Crystal  Symmetry  Case  Functional  Remark  Result
Mn2Rh4AlSi  P4/mmm  -  SevenNet-0 (machine-learned potential)  -  volume 14 Å³/atom
MgCdZnSe3  P63mc  -  HSE06  -  energy of formation -1.0 eV/atom
Hf2Rh2In  P4/mbm  (101)-oriented surface, 10.3 Å thick film  HSEsol  -  calculated band gap 0.0 eV
Hg2PoTe  P4/mmm  Ag_Po, site fraction 1/8  PET-MAD-S 1.6 (machine-learned potential)  -  substitution energy 0.6 eV
LaRh2CoGa4  R-3m  (11-20)-oriented surface, 4.2 Å thick film  r2SCAN  -  surface energy 1.4 J/m2
In3Ga4Sb7  P1  Sb_i⁰, 28-atom cell, chemical potentials of the pure elements  LDA  doubtful: it includes the strain energy of another functional's geometry  defect formation energy 2.6 eV
Ti2AlO5  Cmcm  (001)-oriented surface, 19.3 Å thick film  LDA  -  work function 3.3 eV
Mg11ZnSc  C2/m  -  MS1  -  density of states within about 0.4 eV of the Fermi level 0.426 states/eV per atom
V2Mo2C3  C2/m  -  PET-MAD-S 1.6 (machine-learned potential)  -  lowest optical phonon at the zone centre (negative if imaginary) 162.0 cm⁻¹
Au3Zn13  Amm2  neutral N interstitial, 32-atom cell  HSEsol  -  density of states within about 0.4 eV of the Fermi level 0.219 states/eV per atom
In6NPAs4  C2  Fe_In (site 3 of 3), site fraction 1/24  r2SCAN  -  substitution energy 1.1 eV
Ti4CoZn3  P4/mmm  -  PBEsol  without LO-TO splitting  top optical phonon 297 cm-1
Ti8GaC4  C2/m  Mn_Ti (site 2 of 2), site fraction 1/16  r²SCAN-L  -  density of states within about 0.4 eV of the Fermi level 0.626 states/eV per atom
Ta3NbW8  P3m1  Zr_Ta (next to 3 Nb and 5 W), site fraction 1/12  HSE06  -  substitution energy 1.0 eV
Ge2N2O  Cm  Ag_Ge, site fraction 1/12  HSE06  -  calculated widest gap near the Fermi level 2.121 eV; calculated gap between filled and empty levels 1.514 eV; net spin moment of the cell 1 μB; largest spin moment on one atom 0.448 μB
Ti5Zn2Al  I4/mmm  (100) surface, 4.0 Å film  HSE06  -  work function 3.7 eV
Y4AgZn  P4/mmm  -  PET-OMAD-S (machine-learned potential)  -  shear modulus (Hill average) 28.08 GPa; Young's modulus (Hill average) 71.37 GPa; elastic constant C11 80.58 GPa; elastic constant C12 32.61 GPa; elastic constant C13 42.32 GPa; elastic constant C33 71.17 GPa
La3Co2Ni4  C2/m  (010)-oriented surface, 4.0 Å thick film  HSE06  -  calculated band gap 0.0 eV
SrPtCuAs2  P4/nmm  (100) surface, 6.5 Å film  PBEsol  -  surface energy 0.9 J/m2
Sc3HfSn2C2  P3m1  Sc_Hf⁰, 32-site supercell  r²SCAN+SOC  -  density of states within about 0.4 eV of the Fermi level 0.332 states/eV per atom
Ca3Ni4Si4N3  I4/mmm  -  r2SCAN  -  density of states within about 0.4 eV of the Fermi level 0.257 states/eV per atom
In3Se2S2  R3m  V_In⁰ (site 2 of 4), 28-site supercell  HSE12s  -  density of states within about 0.4 eV of the Fermi level 0.135 states/eV per atom
Mn2HfWO8  Cmmm  N_O (next to 2 Mn and 1 W), site fraction 1/16  r2SCAN  not the ground state; doubtful: it includes the strain energy of another functional's geometry  substitution energy 3.8 eV
MnFe2Co2Ni7  P4/mmm  -  PBEsol  -  density of states within about 0.4 eV of the Fermi level 0.948 states/eV per atom; spin polarisation near the Fermi level -20.36 %; largest spin moment on one atom 3.113 μB